Simulation summary

lead selenide in Fm3̄m, lattice parameters set to BaSe values
functional: PBEsol
bulk modulus: 17 GPa
measured: unstrained PbSe (phase not stated): bulk modulus = 54.1 GPa (298 K, adiabatic)

ZrSSe in P3m1
functional: LDA
remark: doubtful: it includes the strain energy of another functional's geometry
formation energy from the elements: -1.51 eV atom⁻¹

SnSi₆C₇ in R3m, uniaxial strain ∥ [0001]: -2.25%, transverse dimensions constant
functional: GFN1-xTB (tight binding)
harmonic average of the effective mass of holes over crystal directions: 1.113 m0

InGaPSb in Pmm2
functional: PET-OMat-S (machine-learned potential)
formation energy from the elements: -0.15 eV atom⁻¹

WMoO₆, nanosheet
functional: MS2
remark: doubtful
ionisation energy: 8.30 eV

Sc3TaO7 in C2221, +1.6% biaxial strain in the (010) plane
functional: PBEsol
maximum first-shell Sc–neighbour separation r_max: 2.408 Å
strain perpendicular to the (010) plane: -0.862 %

Sc₂Ge₂Te₅ in P3̄m1, P3̄m1 configuration, 29% heteroatomic pairs
functional: rev-vdW-DF2
atomic volume: 28.5 Å³/atom

CaPbTi2O5Se in Amm2
functional: PBE
formation energy from the elements: -2.41 eV atom⁻¹